Ag2CdSnSe3S (Cm)
functional: r²SCAN+rVV10
average QTAIM charge of Ag: 0.35 e
average QTAIM charge of Cd: 0.85 e
average QTAIM charge of Sn: 1.35 e
average QTAIM charge of Se: -0.69 e
average QTAIM charge of S: -0.84 e